formula & case & theory & remark & result \\
\hline
HCOOH* → HCOO* + H* on Ru(0001) precovered with 1.3 dmbd nm⁻² & 1.59 nm² cell, dmbd: 2,3-dimethylbutadiene & r²SCAN+rVV10//rev-vdW-DF2 & the same calculation in rev-vdW-DF2 missed its lab check on clean surfaces' barriers & activation barrier relative to the adsorbed reactant 0.22 eV; E$_{a}$ of the reverse step, with the products adsorbed apart as the reference 1.52 eV \\
Al(CH$_{3}$)F(ads) → AlF(ads) + CH$_{3}$(ads) on NiAl(100) with Al termination & - & r²SCAN+rVV10//rev-vdW-DF2 & the same calculation in rev-vdW-DF2 missed its lab check & activation barrier relative to the adsorbed reactant 0.66 eV \\
IrCl(CO)$_{3}$* → IrCl(CO)$_{2}$* + CO* on Ir(111) precovered with 7.8 O atoms/nm² & 1.03 nm² cell & r²SCAN+rVV10//rev-vdW-DF2 & the same calculation in rev-vdW-DF2 missed its lab check on clean surfaces' barriers; the layer rearranges into a higher form than its reference, and a lower one may exist & activation barrier relative to the adsorbed reactant 0.37 eV; apparent activation energy relative to the gas-phase reactant -2.15 eV; change in transition-state energy from the clean surface, with both energies relative to the gas 1.78 eV \\
the reaction Ru(CO)5* → Ru(CO)4* + CO* on Al-terminated RuAl(100) precovered with 6.2 CO per nm² & 1.61 nm² cell & RPBE//rev-vdW-DF2 & the reactant is unbound in this method, so this means little; the top lies below the separated reactants or products & activation barrier relative to the adsorbed reactant -0.03 eV \\
reaction Hf(CH3)2Cp2* → Hf(CH3)Cp2* + CH3* on Si-terminated HfSi(210) (axes b < c < a) & - & rev-vdW-DF2 & this method missed its lab check; the barrier may be too low, as DFT didn't follow the whole path & activation barrier relative to the adsorbed reactant 0.69 eV; apparent activation energy relative to the gas-phase reactant -0.58 eV \\
CO* → C* + O* on Cl-precovered Mo(110) (8.9 Cl atoms/nm²) & 1.12 nm² cell & RPBE//rev-vdW-DF2 & the barrier may be too high, as the path starts above the reactants' lowest state & activation barrier relative to the adsorbed reactant 1.59 eV; change in transition-state energy from the clean surface, with both energies relative to the gas 1.79 eV \\
the reaction Al(acac)(CH3)2* → Al(acac)(CH3)* + CH3* on Pt(111) & acac: acetylacetonate & optB88-vdW//rev-vdW-DF2 & the same calculation in rev-vdW-DF2 missed its lab check; a bond is so stretched that an adsorbate may be little more than its pieces & activation barrier relative to the adsorbed reactant 0.23 eV \\
the reaction Si2Cl6* → 2 SiCl3* on Si-terminated tetragonal MoSi2(112) precovered with 3.0 (Cp) per nm² & 1.65 nm² cell & optB88-vdW//rev-vdW-DF2 & the same calculation in rev-vdW-DF2 missed its lab check on clean surfaces' barriers; the surface itself rearranges; the layer rearranges into a higher form than its reference, and a lower one may exist; the search may have missed a lower arrangement of the layer; DFT didn't follow the whole path; further bonds break past the saddle & activation barrier relative to the adsorbed reactant 1.90 eV; apparent activation energy relative to the gas-phase reactant 1.04 eV \\
reaction Al(CH3)(Cp)* → Al(CH3)* + (Cp)* on Al/Cu-terminated θ-CuAl2(101) & - & r²SCAN+rVV10//rev-vdW-DF2 & the same calculation in rev-vdW-DF2 missed its lab check & activation barrier relative to the adsorbed reactant 0.25 eV \\
surface reaction HCl(a) → Cl(a) + H(a) over Si-terminated TaSi$_{2}$(10-12) precovered by Si at 5.9 per nm² & 1.53 nm² cell & r²SCAN+rVV10//rev-vdW-DF2 & the same calculation in rev-vdW-DF2 missed its lab check on clean surfaces' barriers; the search may have missed a lower arrangement of the layer & activation barrier relative to the adsorbed reactant 0.12 eV; E$_{a}$ of the reverse step, with the products adsorbed apart as the reference 1.52 eV; apparent activation energy relative to the gas-phase reactant -0.16 eV; change in transition-state energy from the clean surface, with both energies relative to the gas 0.00 eV \\
the reaction SiH2I2* → SiHI2* + H* on Si-terminated C54-TiSi2(111) precovered with 8.8 Br per nm² & 1.36 nm² cell & optB88-vdW//rev-vdW-DF2 & the same calculation in rev-vdW-DF2 missed its lab check on clean surfaces' barriers; the surface itself rearranges; the layer rearranges into a lower form than its reference; the layer has a lower arrangement that the search missed; the barrier may be too high, as the path starts above the reactants' lowest state; counts from the reactant's rearranged layer; the top may be too high, as its layer is in a higher form than the reactant's; the search may have missed a lower arrangement of the layer; may include a further rebuilding of the surface; the layer is metastable & activation barrier relative to the adsorbed reactant 2.13 eV \\
cleavage of Si$_{3}$H$_{8}$* into SiH$_{3}$SiHSiH$_{3}$* and H* on CoSi(100) with Co/Si termination and 1.9 preadsorbed Cp per nm² & 1.56 nm² cell & r²SCAN+rVV10//rev-vdW-DF2 & the same calculation in rev-vdW-DF2 missed its lab check on clean surfaces' barriers; an adsorbate has partly split; an adsorbed state may be short-lived; it may split as it lands; the slab's lower magnetic state isn't used & activation barrier relative to the adsorbed reactant 0.38 eV \\
the reaction Si2Cl6* → SiCl2SiCl3* + Cl* on Si-terminated PtSi(011) (axes b < a < c) precovered with 17.7 Pt per nm² & 1.58 nm² cell & rev-vdW-DF2 & this method missed its lab check on clean surfaces' barriers & activation barrier relative to the adsorbed reactant 0.15 eV; apparent activation energy relative to the gas-phase reactant -0.62 eV \\
reaction MoH2(Cp)* → MoH(Cp)* + H* on Si-terminated Mo5Si3(110) & - & rev-vdW-DF2 & this method missed its lab check & activation barrier relative to the adsorbed reactant 0.03 eV \\
reaction CH3OH* → CH3* + OH* on Rh(211) precovered with 1.7 (MeCp) per nm² & 1.78 nm² cell & RPBE//rev-vdW-DF2 & the layer has a lower arrangement that the search missed; a lower path, on which other bonds change too, may exist & activation barrier relative to the adsorbed reactant 1.77 eV; E$_{a}$ of the reverse step, with the products adsorbed apart as the reference 2.84 eV; apparent activation energy relative to the gas-phase reactant 1.65 eV \\
dissociation of SiCl$_{3}$N(C(CH$_{3}$)(NCH(CH$_{3}$)$_{2}$))(CH(CH$_{3}$)$_{2}$)* into SiCl$_{2}$N(C(CH$_{3}$)(NCH(CH$_{3}$)$_{2}$))(CH(CH$_{3}$)$_{2}$)* and Cl* on Co/Si-terminated CoSi$_{2}$(110) & - & rev-vdW-DF2 & this method missed its lab check; a lower, chelated state may have been missed & activation barrier relative to the adsorbed reactant 0.63 eV \\
AlHCl$_{2}$(a) → AlHCl(a) + Cl(a) on the Al-terminated (10-11) face of Ni$_{2}$Al$_{3}$ & - & optB88-vdW//rev-vdW-DF2 & the same calculation in rev-vdW-DF2 missed its lab check & activation barrier relative to the adsorbed reactant 0.48 eV; apparent activation energy relative to the gas-phase reactant -1.98 eV \\
SiHCl$_{3}$* → SiHCl$_{2}$* + Cl* on NiSi(111) (Ni/Si-terminated) with 1.9 nm⁻² of preadsorbed N,N'-dimethylacetamidinate & 1.54 nm² cell, Me-amd: N,N'-dimethylacetamidinate & r²SCAN+rVV10//rev-vdW-DF2 & the same calculation in rev-vdW-DF2 missed its lab check on clean surfaces' barriers; the layer rearranges into a higher form than its reference, and a lower one may exist; the search may have missed a lower arrangement of the layer; the path may rise further; only an estimate, as no saddle converged & activation barrier relative to the adsorbed reactant 0.80 eV; E$_{a}$ of the reverse step, with the products adsorbed apart as the reference 1.85 eV; apparent activation energy relative to the gas-phase reactant 0.17 eV \\
splitting of Hf(CH$_{3}$)$_{2}$* into Hf(CH$_{3}$)* + CH$_{3}$* on the mixed hafnium/nitrogen-terminated HfN(100) surface & - & rev-vdW-DF2 & this method missed its lab check & activation barrier relative to the adsorbed reactant 1.33 eV \\
reaction Sc(Cp)* → Sc(cyclo[CCHCHCHCH])* + H* on Al/Sc-terminated Al3Sc(111) precovered with 6.9 Sc per nm² & 1.16 nm² cell & rev-vdW-DF2 & this method missed its lab check on clean surfaces' barriers; the program warned about an electronic state & activation barrier relative to the adsorbed reactant 0.38 eV; E$_{a}$ of the reverse step, with the products adsorbed apart as the reference 1.24 eV \\
reaction TaHCp2(NH)* → TaHCp2* + NH* on N-terminated ε-TaN(10-11) & - & r²SCAN+rVV10//rev-vdW-DF2 & the same calculation in rev-vdW-DF2 missed its lab check & activation barrier relative to the adsorbed reactant 0.74 eV \\
surface step AlH(CH$_{3}$)$_{2}$(ads) → AlH(CH$_{3}$)(ads) + CH$_{3}$(ads) on Al/Co-terminated CoAl(110) with a preadsorbed CH$_{3}$ coverage of 6.6 nm⁻² & 0.91 nm² cell & optB88-vdW//rev-vdW-DF2 & the same calculation in rev-vdW-DF2 missed its lab check on clean surfaces' barriers; the layer rearranges into a higher form than its reference, and a lower one may exist; the saddle has no imaginary mode on a rigid slab & activation barrier relative to the adsorbed reactant 1.22 eV; E$_{a}$ of the reverse step, with the products adsorbed apart as the reference 0.95 eV \\